{"compound": "Zr5C2N3", "space_group": "R-3m, rhombohedral", "system": "Hf at the Zr position (next to 6 N), 6.67% Hf doping", "method": "GGA-PBEsol", "electronic DOS in a window of about ±0.4 eV centered on the Fermi energy [states/eV per atom]": 0.243}
{"compound": "TaNbAsP", "space_group": "Imm2", "method": "GGA-PBE", "electronic DOS in a window of about ±0.4 eV centered on the Fermi energy [states/eV per atom]": 0.224}
{"compound": "fluorite-type LuH2", "space_group": "Fm-3m", "system": "neutral H vacancy, 24-atom cell", "method": "r2SCAN meta-GGA", "electronic DOS in a window of about ±0.4 eV centered on the Fermi energy [states/eV per atom]": 0.221}
{"compound": "Hf3TiN4", "space_group": "R-3m, rhombohedral", "system": "C at the N position (next to 6 Hf), substituted fraction x = 1/16", "method": "SCAN", "electronic DOS in a window of about ±0.4 eV centered on the Fermi energy [states/eV per atom]": 0.314}
{"compound": "fcc metallic silver", "method": "vdW-DF-C09", "electronic DOS in a window of about ±0.4 eV centered on the Fermi energy [states/eV per atom]": 0.281}
{"compound": "Si4CGe3", "space_group": "Amm2, orthorhombic", "system": "Sb at the Ge position (site 2 of 2), substituted fraction x = 1/12", "method": "AM05", "electronic DOS in a window of about ±0.4 eV centered on the Fermi energy [states/eV per atom]": 0.140}
{"compound": "GaAlNAs", "space_group": "P3m1", "method": "r2SCAN meta-GGA", "electronic DOS in a window of about ±0.4 eV centered on the Fermi energy [states/eV per atom]": 0.068}
{"compound": "Ti2SiGe", "space_group": "Pmmm", "system": "neutral H interstitial, 32-atom cell", "method": "GGA-PBE", "electronic DOS in a window of about ±0.4 eV centered on the Fermi energy [states/eV per atom]": 0.632}
{"compound": "Ti2CN", "space_group": "R-3m, rhombohedral", "system": "neutral N-on-C antisite defect, 28-atom host supercell", "method": "GGA-PBEsol", "electronic DOS in a window of about ±0.4 eV centered on the Fermi energy [states/eV per atom]": 0.323}
{"compound": "WVS4", "space_group": "C2/m, monoclinic", "method": "r2SCAN+D3(BJ)-ATM", "electronic DOS in a window of about ±0.4 eV centered on the Fermi energy [states/eV per atom]": 0.409}
{"compound": "Hf3Zr4C2N5", "space_group": "I4mm, tetragonal", "method": "SCAN", "electronic DOS in a window of about ±0.4 eV centered on the Fermi energy [states/eV per atom]": 0.252}
{"compound": "Ni3RuSi8", "space_group": "Pm-3m, cubic", "system": "neutral Ni vacancy, 24-atom host supercell", "method": "WC", "electronic DOS in a window of about ±0.4 eV centered on the Fermi energy [states/eV per atom]": 0.251}
{"compound": "Mg2AgCuAs2", "space_group": "P-4m2, tetragonal", "system": "Pb at the As position, substituted fraction x = 1/8", "method": "GGA-PBE", "electronic DOS in a window of about ±0.4 eV centered on the Fermi energy [states/eV per atom]": 0.170}
{"compound": "MnB2", "space_group": "P6/mmm", "system": "Hf substituting for Mn, 1 in 8", "method": "GGA-PBE", "electronic DOS in a window of about ±0.4 eV centered on the Fermi energy [states/eV per atom]": 0.332, "spin polarization P close to the Fermi level [%]": -5.22, "net spin magnetic moment per cell [Bohr magnetons]": 2.853, "maximum spin magnetic moment on a single atom [Bohr magnetons]": 2.292}
{"compound": "CsOs2O6", "space_group": "I4_1/amd, tetragonal", "system": "N at the O position, substituted fraction x = 1/24", "method": "r2SCAN+D3(BJ)", "electronic DOS in a window of about ±0.4 eV centered on the Fermi energy [states/eV per atom]": 0.505}
{"compound": "NbWS4", "space_group": "P-6m2, hexagonal", "system": "at a (0001) biaxial strain of +3%", "method": "PBE+D3(BJ)", "remark": "doubtful", "electronic DOS in a window of about ±0.4 eV centered on the Fermi energy [states/eV per atom]": 0.373}